compound  system  theory  remark  result
surface reaction NH$_{3}$* + Cl* ⟶ NH$_{2}$* + HCl* on the Ru(0001) slab  -  r2SCAN+rVV10//rev-vdW-DF2  not checked against measurements  reaction energy (each species adsorbed separately) 1.95 eV
reaction NH$_{2}$* + O* → NH* + OH* on the Al/Sc-terminated Al$_{3}$Sc(111) surface  -  optB88-vdW//rev-vdW-DF2  not checked against measurements  reaction energy (each species adsorbed separately) 0.56 eV
the reaction MoI2* + H* → MoI* + HI* on Mo(110)  -  r2SCAN+rVV10//rev-vdW-DF2  this method puts whole depositions too far uphill; a bond is so stretched that an adsorbate may be little more than its pieces  reaction energy (each species adsorbed separately) 2.58 eV
SiO$_{2}$ in non-crystalline form  reaction Si-O + CH3OH → Si-OCH3 + H-O of one molecule with one Si-O bond, site selected for a low-lying product state, Si–O distance 1.62 Å, first shell of 4 O for the attacked Si and 2 Si for the leaving O, Si–O–Si = 143°  r2SCAN+rVV10  this method missed its lab check on reaction energies; a learned potential made the glass  reaction energy (from the free gas and the empty glass, negative if favourable) -1.03 eV
the reaction CH3NCH* → CH3NC* + H* on Cu(111)  -  RPBE//rev-vdW-DF2  not checked against measurements  reaction energy (each species adsorbed separately) -0.06 eV
reaction Rh(MeCp)(chd)* + O* → Rh(cyclo[CH2CHCHCHCHCH])(MeCp)* + OH* on Rh(211)  chd: 1,3-cyclohexadiene  optB88-vdW//rev-vdW-DF2  this method puts whole depositions too far uphill; a bond is so stretched that an adsorbate may be little more than its pieces  reaction energy (each species adsorbed separately) -2.18 eV
amorphous Si3N4 with 4.3 NH2 and 4.3 NH per nm²  reaction N-H* + Ru(EtCp)2 → N-Ru(EtCp)* + EtCpH (Ru(EtCp)2 = bis(ethylcyclopentadienyl)ruthenium) at a full inhibitor layer of butylamine (bound by BuNH2 → C4H11N*; 1.7 per nm²), 1.16 nm² cell  r2SCAN+rVV10  not checked against measurements; its edge-sharing tetrahedra may be unusually reactive; one patch of a glass that a learned potential made; the slab has a lower form  reaction energy (from the separated reactants to the adsorbed products) 0.98 eV; reaction energy (from the separated reactants to the separated products) 1.95 eV
bare W(110)  reaction [C2H6N]* + HfCpCl3 → Cl* + [C2H6N]Hf(C5H5)Cl2 (HfCpCl3 = trichloro(cyclopentadienyl)hafnium) at a full inhibitor layer of bis(dimethylamino)dimethylsilane (bound by SiMe2(NMe2)2 → SiC4H12N* + C2H6N*; 1.3 per nm²), 1.48 nm² cell  optB88-vdW//r2SCAN+rVV10  not checked against measurements  reaction energy (from the separated reactants to the adsorbed products) -0.91 eV
Si$_{2}$N$_{2}$O in non-crystalline form  reaction Si-N + H2 → Si-H + H-N of one molecule with one Si-N bond, N bound to 3 Si is displaced from Si with 1 O and 3 N ligands, at a single representative 1.75 Å bond forming Si–N–Si angles of 119° and 132°  r2SCAN on r2SCAN+rVV10 geometries  the same calculation in r2SCAN+rVV10 missed its lab check on reaction energies; a learned potential made the glass  reaction energy (from the free gas and the empty glass, negative if favourable) 1.80 eV
reaction Ir(chd)* → Ir* + chd* on Ir(211)  chd: 1,3-cyclohexadiene  RPBE//rev-vdW-DF2  this method puts whole depositions too far uphill  reaction energy (each species adsorbed separately) -0.21 eV
amorphous Al2O3 with 7.2 OH per nm²  reaction Ru(tmm)(CO)3 → Ru(tmm)(CO)2* + CO (Ru(tmm)(CO)3 = tricarbonyl(trimethylenemethane)ruthenium), 1.11 nm² cell  rev-vdW-DF2//r2SCAN+rVV10  not checked against measurements; one patch of a glass that a learned potential made; the slab has a lower form  reaction energy (from the separated reactants to the adsorbed products) 0.39 eV; reaction energy (from the separated reactants to the separated products) 0.69 eV; desorption energy of the gaseous product 0.29 eV
otherwise hydrogen-covered silicon (110) surface  reaction SiHCl(g) → SiHCl* (addition to dangling bonds; the Si atom bridges the two sites) at two bonded surface atoms (bare Si and bare Si), in-plane supercell area 1.25 nm²  rev-vdW-DF2//r2SCAN+rVV10  not checked against measurements  reaction energy (from the separated reactants to the product) -2.61 eV
bare Co(0001)  reaction HfCp(NMe2)3 → Hf(NMe2)3* + C5H5* (HfCp(NMe2)3 = (cyclopentadienyl)tris(dimethylamido)hafnium), 0.84 nm² cell  rev-vdW-DF2//r2SCAN+rVV10  not checked against measurements  reaction energy (from the separated reactants to the adsorbed products, with the surface annealed) -2.47 eV
Si(001) 2×1 surface, H-terminated away from the reaction site, with one Ge atom immediately beneath the site  reaction Cl* + H* → HCl(g) (recombinative desorption) at neighbouring atoms of two dimers in one row (Si-Cl and Si-H), in-plane supercell area 2.36 nm²  HSE06-D3(BJ)//r2SCAN+rVV10  not checked against measurements  reaction energy (to the separated products) 3.17 eV; reaction energy (to the adsorbed products, before desorption) 3.08 eV; desorption energy of the gaseous product 0.08 eV
the reaction CHCHCH* → CHCHC* + H* on N/Ti-terminated TiN(100)  -  r2SCAN+rVV10//rev-vdW-DF2  not checked against measurements  reaction energy (each species adsorbed separately) 0.70 eV
loss of one Cl atom from adsorbed SiCl$_{2}$I$_{2}$ to the Ni/Si-terminated NiSi(111) surface, leaving SiClI$_{2}$* and Cl*  -  RPBE//rev-vdW-DF2  not checked against measurements  reaction energy (each species adsorbed separately) -1.38 eV
N loss from adsorbed MoO$_{2}$NCl to give MoO$_{2}$Cl* and N* on β-Mo$_{2}$N(001) with Mo/N termination  -  rev-vdW-DF2  this method puts whole depositions too far uphill  reaction energy (each species adsorbed separately) -0.34 eV
the reaction AlH2Cl* → AlHCl* + H* on Al/Ni-terminated NiAl(110)  -  r2SCAN+rVV10//rev-vdW-DF2  this method puts whole depositions too far uphill  reaction energy (each species adsorbed separately) -0.33 eV
amorphous HfO$_{2}$ with 6.7 OH/nm²  reaction O-H* + HfI4 → O-HfI3* + HI at a full inhibitor layer of acetylacetone (enol) (bound by Hacac + OH* → C5H7O2* + H2O; 3.3 per nm²), less one molecule per cell,, in-plane cell area 1.19 nm²  rev-vdW-DF2//r2SCAN+rVV10  not checked against measurements; one patch of a glass that a learned potential made; the separated products may be too high  reaction energy (from the separated reactants to the separated products) -0.96 eV
reaction CO2* → CO* + O* on Si-terminated CoSi2(111) precovered with 3.6 CO per nm²  slab cell with a surface area of 1.12 nm²  optB88-vdW//rev-vdW-DF2  not checked against measurements  reaction energy (each species adsorbed separately) 0.48 eV
the reaction Al(CH3)3* → Al(CH3)2* + CH3* on Al-terminated θ-CuAl2(001) precovered with 15.7 Al per nm²  1.46 nm² cell  RPBE//rev-vdW-DF2  this method puts whole depositions too far uphill; the surface itself rearranges; an adsorbed state may be short-lived  reaction energy (each species adsorbed separately) -0.63 eV
MoOCl$_{3}$(ads) → MoOCl$_{2}$(ads) + Cl(ads) on Si-terminated tetragonal MoSi$_{2}$(112)  -  RPBE//rev-vdW-DF2  this method puts whole depositions too far uphill  reaction energy (each species adsorbed separately) -1.19 eV
reaction NiCl* + H* → Ni* + HCl* on Ni-terminated δ-Ni2Si(100) (axes b < a < c)  -  r2SCAN+rVV10//rev-vdW-DF2  this method puts whole depositions too far uphill  reaction energy (each species adsorbed separately) 1.38 eV
C$_{2}$H$_{4}$(a) → 2 CH$_{2}$(a) over the Al/Co-terminated CoAl(110) facet  -  r2SCAN+rVV10//rev-vdW-DF2  not checked against measurements; the slab's lower magnetic state isn't used  reaction energy (each species adsorbed separately) 0.45 eV
borophosphosilicate glass with a 3:2:14 molar ratio of boron to phosphorus to silicon (model composition Si$_{28}$B$_{6}$P$_{4}$O$_{75}$)  reaction P-O + H2O → P-OH + H-O of one molecule with one P-O bond, attack on P with 4 O ligands, at one bond of length 1.58 Å selected for a low TS, leaving O attached to 1 P and 1 Si at 131° relative to the bond  r2SCAN on r2SCAN+rVV10 geometries  the same calculation in r2SCAN+rVV10 missed its lab check on reaction energies; the glass is a bond-switching model  reaction energy (from the free gas and the empty glass, negative if favourable) -0.49 eV
the reaction TaH2(Cp)* → TaH(Cp)* + H* on N-terminated ε-TaN(10-11)  -  RPBE//rev-vdW-DF2  this method puts whole depositions too far uphill  reaction energy (each species adsorbed separately) 0.01 eV
Cu$_{2}$O(100) surface bearing 5.6 bridging OH groups per nm², representing the native oxide of copper  reaction Hf(NMe2)4 → Hf(NMe2)3* + NMe2* (Hf(NMe2)4 = tetrakis(dimethylamido)hafnium) at a full inhibitor layer of 3-hexyne (bound by hexyne + H* → C6H11*; 2.8 per nm²), in-plane cell area 1.43 nm²  r2SCAN+rVV10  not checked against measurements; a product has no bond to the surface, and might desorb; a surface atom is drawn up, over an unknown barrier  reaction energy (from the separated reactants to the adsorbed products) 0.57 eV